At the HSE06-D3(BJ)//r2SCAN+rVV10 level, the reaction N-H* + B(OMe)3 → N-B(OMe)2* + MeOH (first ligand exchange) on (0001)-oriented beta-Si₃N₄ with surface concentrations of 6.0 NH₂/nm2 and 6.0 NH/nm2 (cell area 1.50 nm²) shows a theoretical gap between the highest occupied and lowest unoccupied levels of the unreacted thin slab (surface states included) of 4.14 eV, an energy of the slab's highest occupied state with respect to vacuum prior to reaction of -4.86 eV, a position of the initial slab's lowest empty electronic state relative to E_vac of -0.72 eV, a theoretical band gap Eg of the thin slab with surface states at the transition-state geometry of 4.61 eV, a theoretical thin-slab Eg including surface states after reaction and desorption of any gaseous byproduct of 4.23 eV and a post-reaction HOMO level of the slab relative to E_vac (any gaseous by-product removed) of -4.95 eV.
At the HSE06-D3(BJ)//r2SCAN+rVV10 level, the reaction O-H* + O-GeMe3* → (O)2GeMe2* + CH4 (later ligand exchange; following O-H* + GeMe4 → O-GeMe3* + CH4; the grafted Ge is bonded to one O of the surface) on a-SiO₂ at a surface coverage of 4.1 OH/nm² (cell area 1.45 nm²) (remark: one patch of a glass that a learned potential made) shows a theoretical gap between the highest occupied and lowest unoccupied levels of the unreacted thin slab (surface states included) of 6.65 eV, an energy of the slab's highest occupied state with respect to vacuum prior to reaction of -8.02 eV, a position of the initial slab's lowest empty electronic state relative to E_vac of -1.37 eV, a theoretical band gap Eg of the thin slab with surface states at the transition-state geometry of 5.53 eV, a theoretical thin-slab Eg including surface states after reaction and desorption of any gaseous byproduct of 6.92 eV and a post-reaction HOMO level of the slab relative to E_vac (any gaseous by-product removed) of -8.26 eV.
According to HSE06-D3(BJ)//r2SCAN+rVV10, the reaction N-AlMeCl* + NH2 → N-AlMe(NH2)* + Cl (ligand's substitution by a radical; following N-H* + AlMe2Cl → N-AlMeCl* + CH4; the grafted Al is bonded to one N and one NH2 of the surface) on AlN(101̄0) terminated by Al–NH₂ and N–H groups (one per surface Al and N, respectively) (cell area 0.93 nm²) has a theoretical gap between the highest occupied and lowest unoccupied levels of the unreacted thin slab (surface states included) of 4.94 eV, an energy of the slab's highest occupied state with respect to vacuum prior to reaction of -6.44 eV, a position of the initial slab's lowest empty electronic state relative to E_vac of -1.50 eV, a theoretical band gap Eg of the thin slab with surface states at the transition-state geometry of 2.58 eV, a theoretical thin-slab Eg including surface states after reaction and desorption of any gaseous byproduct of 4.91 eV and a post-reaction HOMO level of the slab relative to E_vac (any gaseous by-product removed) of -6.00 eV.
At the r2SCAN+rVV10 level, the etch step (*Si)2(*SiH)SiH + OH(g) → (*Si)2(*SiH)Si• + H2O(g) (OH• taking H) on Si(100)-(2×1), with one H on each dimer atom (1.18 nm² cell) (remark: its k-points omit Γ, so the gap may be too wide) shows a theoretical gap between the highest occupied and lowest unoccupied levels of the thin slab before reaction, including surface states of 1.69 eV and a theoretical band gap Eg of the thin slab after reaction (surface states included, any gas-phase product removed) of 1.13 eV.
According to HSE06-D3(BJ)//r2SCAN+rVV10, the etch step *GaF + *NH + HF(g) → *GaF-F + *NH-H (HF splitting its H-F bond over GaF and NH) on F/H-terminated GaN(101̄0) (one F per surface Ga, one H per surface N) (cell area 0.99 nm²) has a theoretical gap between the highest occupied and lowest unoccupied levels of the thin slab before reaction, including surface states of 3.85 eV, an energy of the highest occupied state of the initial slab, referenced to vacuum of -8.71 eV, a lowest unoccupied orbital energy of the initial slab on the absolute vacuum scale of -4.86 eV, a theoretical energy gap Eg of the thin slab with its surface states at the transition state of 3.86 eV and a theoretical electronic gap of the thin slab model with surface-bound products, counting surface states of 3.86 eV.
According to HSE06-D3(BJ)//r2SCAN+rVV10, the etch step (*N)(*O)2Si(NH2) + HCl(g) → (*O)2SiCl(NH2) + *NH (HCl breaking the Si-N back bond) on amorphous Si₂N₂O surface with 1.7 NH₂/nm², 3.4 OH/nm² and 3.4 NH/nm² (fourfold-coordinated Si, initially 1.63/1.64 Å from its O neighbors and 1.71/1.72 Å from its N neighbors, 1.72 Å bond dissociates, 1.18 nm² simulation cell) (remark: one patch of a glass that a learned potential made; one site of one small amorphous model; the surface is metastable, as it has a lower form) has a theoretical gap between the highest occupied and lowest unoccupied levels of the thin slab before reaction, including surface states of 5.19 eV, an energy of the highest occupied state of the initial slab, referenced to vacuum of -6.25 eV and a lowest unoccupied orbital energy of the initial slab on the absolute vacuum scale of -1.06 eV.
At the r2SCAN+rVV10 level, the etch step (*Ge)GeCl3 → *GeCl + GeCl2(g) (GeCl2 leaving; once the site has reacted with 2 HCl) on (2×1) Si₀.₅Ge₀.₅(100) with one chlorine atom chemisorbed on each atom of the surface dimers (at the Ge initially bonded to Cl at 2.15, 2.15 and 2.16 Å and to Ge at 2.49 Å, breaking its 2.15 Å and 2.49 Å bonds, 1.22 nm² cell) (remark: includes the strain of a crowded layer; its k-points omit Γ, so the gap may be too wide; may include the relief of strain in an etched pit; one random arrangement of the alloy) shows a theoretical band gap Eg of the thin slab after reaction (surface states included, any gas-phase product removed) of 1.68 eV.
At the HSE06-D3(BJ)//r2SCAN+rVV10 level, the etch step *Ta + *OH + HBr(g) → *Ta-Br + H2O(g) (HBr turning OH into H2O) on amorphous Ta2O5 with 4.7 OH per nm² (at a site with one Ta that starts bonded to O at 1.86, O at 1.90, O at 1.93, O at 1.97, O at 2.16 and O at 2.17 Å, 1.27 nm² cell) (remark: one patch of a glass that a learned potential made; the saddle covers only a later part of the step; the surface is metastable, as it has a lower form) shows a theoretical energy gap Eg of the thin slab with its surface states at the transition state of 3.99 eV.
According to HSE06-D3(BJ)//r2SCAN+rVV10, the etch step *GaBr2 + HBr(g) → *GaBr2-Br + H (on 1 As), where Br is shared with In (HBr splitting its H-Br bond; once the site has reacted with 2 HBr) on bare (110)-oriented In₀.₅Ga₀.₅As substrate (cell area 1.46 nm²) (remark: its k-points omit Γ, so the gap may be too wide; the alloy is an ordered stand-in) has a theoretical gap between the highest occupied and lowest unoccupied levels of the thin slab before reaction, including surface states of 1.96 eV, an energy of the highest occupied state of the initial slab, referenced to vacuum of -5.84 eV, a lowest unoccupied orbital energy of the initial slab on the absolute vacuum scale of -3.88 eV and a theoretical electronic gap of the thin slab model with surface-bound products, counting surface states of 1.86 eV.
At the r2SCAN+rVV10 level, the reaction H2S → SH* + H* (dissociative adsorption) on bare monoclinic HfO₂(1̄11) (cell area 1.31 nm²) shows a theoretical gap between the highest occupied and lowest unoccupied levels of the unreacted thin slab (surface states included) of 4.52 eV, a theoretical band gap Eg of the thin slab with surface states at the transition-state geometry of 4.53 eV and a theoretical E_gap (thin slab, incl. surface states, products adsorbed) of 3.40 eV.
According to HSE06-D3(BJ)//r2SCAN+rVV10, the etch step (*Br)(*O)2ZnBr → the surface without it + ZnBr2(g) (ZnBr2 leaving; once the site has reacted with 2 HBr) on bare amorphous InGaZnO4 (at the Zn that starts bonded to O at 1.92, O at 2.03, Br at 2.33 and Br at 2.63 Å, whose 1.92 Å bond breaks, whose 2.03 Å bond breaks, 1.16 nm² cell) (remark: one patch of a glass that a learned potential made; other bonds change too) has a theoretical band gap Eg of the thin slab after reaction (surface states included, any gas-phase product removed) of 2.77 eV, an E_HOMO of the reacted slab (E_vac = 0, any gas product removed) of -7.69 eV and a lowest unoccupied eigenvalue of the reacted slab, referenced to the vacuum level, with no gas-phase products present of -4.92 eV.
At the HSE06-D3(BJ)//r2SCAN+rVV10 level, the etch step (*Ge)SiH2F + HF(g) + H2O(g) → *GeH + H2O(g) + SiH2F2(g) (HF breaking the last Si-Ge back bond, with H2O as the proton's relay) on Ge(111), with one H on each top Ge atom (1.25 nm² cell) (remark: its k-points omit Γ, so the gap may be too wide) shows a theoretical gap between the highest occupied and lowest unoccupied levels of the thin slab before reaction, including surface states of 1.82 eV, an energy of the highest occupied state of the initial slab, referenced to vacuum of -4.96 eV, a lowest unoccupied orbital energy of the initial slab on the absolute vacuum scale of -3.14 eV, a theoretical band gap Eg of the thin slab after reaction (surface states included, any gas-phase product removed) of 1.82 eV, an E_HOMO of the reacted slab (E_vac = 0, any gas product removed) of -4.88 eV and a lowest unoccupied eigenvalue of the reacted slab, referenced to the vacuum level, with no gas-phase products present of -3.06 eV.
At the HSE06-D3(BJ)//r2SCAN+rVV10 level, the reaction O-H* + Si2Cl6 → O-Si(SiCl3)Cl2* + HCl (first ligand exchange; SiCl3 = trichlorosilyl) on monoclinic ZrO₂(1̄11) hydroxylated to 2.3 terminal OH/nm² and 2.3 bridging OH/nm², with 2.3 H₂O/nm² (cell area 1.33 nm²) (remark: other bonds change too; the saddle covers only a later part of the step) shows a theoretical band gap Eg of the thin slab with surface states at the transition-state geometry of 5.55 eV.
According to HSE06-D3(BJ)//r2SCAN+rVV10, the reaction F* + H* → HF(g) (recombinative desorption) at two bonded surface atoms (Si-F and C-H) on otherwise H-passivated 4H-SiC (112̄0) surface (cell area 1.07 nm²) (remark: its k-points omit Γ, so the gap may be too wide) has a theoretical gap between the highest occupied and lowest unoccupied levels of the unreacted thin slab (surface states included) of 4.57 eV, an energy of the slab's highest occupied state with respect to vacuum prior to reaction of -6.18 eV, a position of the initial slab's lowest empty electronic state relative to E_vac of -1.61 eV, a theoretical band gap Eg of the thin slab with surface states at the transition-state geometry of 3.07 eV, a theoretical thin-slab Eg including surface states after reaction and desorption of any gaseous byproduct of 2.69 eV and a post-reaction HOMO level of the slab relative to E_vac (any gaseous by-product removed) of -5.43 eV.